Calculated properties

r2SCAN+rVV10 run on Cl6Sn2Tl (C2/m) finished: absorption cross section per unit volume of a small sphere in water from 400 to 700 nm = 12 μm²/μm³, absorption cross section per unit volume of a small sphere in water from 700 to 1350 nm = 11 μm²/μm³
r2SCAN+rVV10 run on Ag3AsSe4 (P-43m) finished: density of states at the Fermi level = 0.32 per eV per atom
GW (G₀W₀@r2SCAN) run on CdP4Si2Zn (I-4) finished: calculated energy gap = 2.2 eV
r2SCAN+rVV10 run on CsHgPuS3 (Cmcm) finished: valence band edge splitting ΔE_v between spin channels = 1.64 eV, E_CBM(opposite spin) − E_CBM = 0.29 eV
r2SCAN meta-GGA run on CaLa2Y2 (R-3m) finished: volume per atom = 37 Å³ per atom
r2SCAN+U shifted to the HSE06 gap run on NiC2O4 (P21/c) finished: E_onset (direct absorption, α = 1/μm) = 5.18 eV, calculated excess of the optical onset over the energy gap = 0.13 eV, E_onset (direct absorption, α = 10/μm) = 5.28 eV, direct optical absorption coefficient α at λ = 589 nm = 0.00 per μm, limiting efficiency of a 0.5-micrometre-thick solar cell based on the direct absorption spectrum = 0.0 %
r2SCAN meta-GGA run on SrZn4 (Cmcm) finished: wavelength at the reflectance minimum = 600 nm, R_min at the reflectivity dip = 68 %
r2SCAN+rVV10 run on FeRb4S4 (P42/nmc) finished: DOS effective mass m_d* of the conduction band = 2.5 m0, conduction-band effective DOS at room temperature = 1e+20 cm⁻³, energy separation to the next conduction band of the same spin = 0.00 eV, opposite-spin CB edge relative to the overall CB minimum = 1.14 eV, hole effective mass m_h* = 2.6 m0, density of states effective mass of holes = 4.0 m0
r2SCAN+rVV10 run on GeScSe3Tl (P21/m) finished: DOS effective mass m_d* of the conduction band = 1.5 m0, conduction-band effective DOS at room temperature = 4.6e+19 cm⁻³, energy separation to the next conduction band = 0.00 eV, hole effective mass m_h* = 0.49 m0, density of states effective mass of holes = 0.80 m0, N_V (300 K) = 1.8e+19 cm⁻³
r2SCAN meta-GGA run on Au2SnTb2 (P4/mbm) finished: plasma energy ħω_p = 4.32 eV, rms Fermi velocity ⟨v_F²⟩^(1/2) = 6.65 ×10⁵ m/s, ρ_0λ product = 18.5 ×10⁻¹⁶ Ω m², smallest intraband plasma frequency = 3.16 eV, highest plasma frequency ω_p in any direction = 6.00 eV, product of bulk resistivity and mean free path (ρ_0λ) along the optimal axis = 9.55 ×10⁻¹⁶ Ω m²
r2SCAN meta-GGA run on AgAu7Sr2 (P-4m2) finished: calculated energy gap = 0.0 eV
r2SCAN meta-GGA run on Ca2Ga3Ge (Pmm2) finished: N_3d(E_F) of Ca in states/(eV·Ca atom) = 0.31, N_4s(E_F) of Ga in states/(eV·Ga atom) = 0.009, N_4p(E_F) of Ga in states/(eV·Ga atom) = 0.21, N_4s(E_F) of Ge in states/(eV·Ge atom) = 0.019, N_4p(E_F) of Ge in states/(eV·Ge atom) = 0.14
r2SCAN meta-GGA run on RhTi3Zn2 (P4mm) finished: closest Ti–Rh contact distance = 2.59 Å, closest Rh–Zn contact distance = 2.66 Å, closest Ti–Zn contact distance = 2.72 Å
r2SCAN meta-GGA run on CoGaMnTi (F-43m) finished: volume per atom = 13 Å³ per atom
r2SCAN meta-GGA run on FGeLaZn (P4/nmm) finished: imaginary part of the interband dielectric function at 3 eV = 16, imaginary part of the interband dielectric function at 5 eV = 7.9
r2SCAN+rVV10 run on Cl3RbTl (R-3) finished: DOS effective mass m_d* of the conduction band = 1.3 m0, conduction-band effective DOS at room temperature = 3.6e+19 cm⁻³, energy separation to the next conduction band = 3.13 eV, hole effective mass m_h* = 1.1 m0, density of states effective mass of holes = 3.7 m0, N_V (300 K) = 1.8e+20 cm⁻³
r2SCAN meta-GGA run on V6MnRu (Amm2) finished: manganese electric field gradient (V_zz) = -1.40 ×10²¹ V/m², Mn quadrupolar asymmetry parameter η_Q = 0.09, abs(C_Q) for Mn = 11.2 MHz, frequency of the uppermost Mn NQR line = 3.34 MHz, ruthenium electric field gradient (V_zz) = -2.23 ×10²¹ V/m², Ru quadrupolar asymmetry parameter η_Q = 0.18
r2SCAN meta-GGA run on Fe3S4 (P-1) finished: N_3d(E_F) of Fe in states/(eV·Fe atom) = 0.42, N_3p(E_F) of S in states/(eV·S atom) = 0.23
r2SCAN+U run on CuLa2O6Zr (P21/m) finished: zirconium 4d occupation number per atom = 1.7, VBM-referenced center of mass of the occupied Zr 4d partial DOS = -3.49 eV, oxygen 2p occupation number per atom = 4.9, VBM-referenced center of mass of the occupied O 2p partial DOS = -2.39 eV
r2SCAN+rVV10 run on CsTlAgCl4 (Cmcm) finished: unscreened Drude plasma energy = 1.77 eV, smallest principal value of unscreened ħω_p = 0.32 eV, lowest plasmon energy ħω_pl = 1.59 eV, width of the transparent region above the plasmon frequency = 0.35 eV, solar absorptivity of the opaque material = 73 %, T_vis of a 10 nm film = 90 %
r2SCAN+rVV10 run on ulexite (NaCaB5O6(OH)6·5H2O) finished: compression modulus = 44 GPa
r2SCAN meta-GGA run on Mn5Si2V (R-3m) finished: normalized volume derivative of the magnetic moment, (V/M)(dM/dV) = 1.63, modulus of hydrostatic compression = 227 GPa
r2SCAN meta-GGA run on Fe2Si2Tm (I4/mmm) finished: thulium 5d occupation number per atom = 2.4, centroid of the occupied Tm 5d PDOS (E_F = 0) = -3.06 eV, iron 3d occupation number per atom = 6.8, centroid of the occupied Fe 3d PDOS (E_F = 0) = -2.82 eV, silicon 3p occupation number per atom = 3.2, centroid of the occupied Si 3p PDOS (E_F = 0) = -3.63 eV
r2SCAN meta-GGA run on Cu2Ge4La3Ru2 (Immm) finished: unscreened Drude plasma energy = 2.65 eV, smallest principal value of unscreened ħω_p = 2.48 eV, lowest plasmon energy ħω_pl = 14.06 eV, solar absorptivity of the opaque material = 51 %, T_vis of a 10 nm film = 29 %, hyperbolic window width = 0.00 eV